We ran r2SCAN+U+rVV10 shifted to the HSE06 gap on MgCo₅MnO₁₂ (P1) and found that its calculated E_onset − E_g is 0.11 eV, its photon energy at which the direct absorption coefficient reaches 10 μm⁻¹ is 2.67 eV, its α_dir(589 nm) is 0.00 per μm and its ideal solar cell efficiency for a 0.5 μm thick absorber with direct absorption only is 10.8 %.
We ran r2SCAN+rVV10 shifted to the HSE06 gap on Pd₂Te₃ (Pmmn) and found that its calculated E_onset − E_g is 0.56 eV, its photon energy at which the direct absorption coefficient reaches 10 μm⁻¹ is 1.30 eV, its α_dir(589 nm) is 31 per μm and its ideal solar cell efficiency for a 0.5 μm thick absorber with direct absorption only is 11.1 %.
We ran r2SCAN+rVV10 shifted to the HSE06 gap on Cs4OAt2 (I4/mmm) and found that its calculated E_onset − E_g is 1.67 eV, its photon energy at which the direct absorption coefficient reaches 10 μm⁻¹ is 4.94 eV, its α_dir(589 nm) is 0.072 per μm and its ideal solar cell efficiency for a 0.5 μm thick absorber with direct absorption only is 5.8 %.
We ran r2SCAN+rVV10 shifted to the HSE06 gap on Y₂CuScTe₅ (Cmc2₁) and found that its calculated E_onset − E_g is 0.51 eV, its photon energy at which the direct absorption coefficient reaches 10 μm⁻¹ is 1.47 eV, its α_dir(589 nm) is 18 per μm and its ideal solar cell efficiency for a 0.5 μm thick absorber with direct absorption only is 11.8 %.
When RbCu2VS4 (Ama2) is calculated with r2SCAN shifted to the HSE06 gap, the calculated E_onset − E_g is 0.12 eV, the photon energy at which the direct absorption coefficient reaches 10 μm⁻¹ is 2.58 eV, the α_dir(589 nm) is 0.00 per μm and the ideal solar cell efficiency for a 0.5 μm thick absorber with direct absorption only is 16.1 %.
We ran r2SCAN+rVV10 shifted to the HSE06 gap on Na₃CeCl₇ (Cm) and found that its calculated E_onset − E_g is 0.10 eV, its photon energy at which the direct absorption coefficient reaches 10 μm⁻¹ is 2.53 eV, its α_dir(589 nm) is 0.00 per μm and its ideal solar cell efficiency for a 0.5 μm thick absorber with direct absorption only is 15.9 %.
When Ag₃BS₃ (C2/c) is calculated with r2SCAN shifted to the HSE06 gap, the calculated E_onset − E_g is 0.51 eV, the photon energy at which the direct absorption coefficient reaches 10 μm⁻¹ is 3.08 eV, the α_dir(589 nm) is 0.00 per μm and the ideal solar cell efficiency for a 0.5 μm thick absorber with direct absorption only is 8.4 %.
We ran r2SCAN+U shifted to the HSE06 gap on Sr6Fe5O15 (P1) and found that its calculated E_onset − E_g is 0.06 eV, its photon energy at which the direct absorption coefficient reaches 10 μm⁻¹ is 2.93 eV, its α_dir(589 nm) is 5.6 per μm and its ideal solar cell efficiency for a 0.5 μm thick absorber with direct absorption only is 22.5 %.
When ilmenite-type CuVO₃ (R-3) is calculated with r2SCAN shifted to the HSE06 gap, the calculated E_onset − E_g is 0.03 eV, the photon energy at which the direct absorption coefficient reaches 10 μm⁻¹ is 1.62 eV, the α_dir(589 nm) is 72 per μm and the ideal solar cell efficiency for a 0.5 μm thick absorber with direct absorption only is 31.1 %.
When Sr₃Bi₂Te₂S₄ (R-3m) is calculated with r2SCAN shifted to the HSE06 gap + spin-orbit coupling, the calculated E_onset − E_g is 0.04 eV, the photon energy at which the direct absorption coefficient reaches 10 μm⁻¹ is 1.63 eV, the α_dir(589 nm) is 17 per μm and the ideal solar cell efficiency for a 0.5 μm thick absorber with direct absorption only is 20.5 %.
We ran r2SCAN shifted to the HSE06 gap on Y₃Ag₃TeS₈ (R-3m) and found that its calculated E_onset − E_g is 0.07 eV, its photon energy at which the direct absorption coefficient reaches 10 μm⁻¹ is 2.74 eV, its α_dir(589 nm) is 0.00 per μm and its ideal solar cell efficiency for a 0.5 μm thick absorber with direct absorption only is 15.8 %.
We ran r2SCAN+rVV10 shifted to the HSE06 gap on Li₂Y₂USe₆ (C2/m) and found that its calculated E_onset − E_g is 0.50 eV, its photon energy at which the direct absorption coefficient reaches 10 μm⁻¹ is 3.78 eV, its α_dir(589 nm) is 0.00 per μm and its ideal solar cell efficiency for a 0.5 μm thick absorber with direct absorption only is 6.2 %.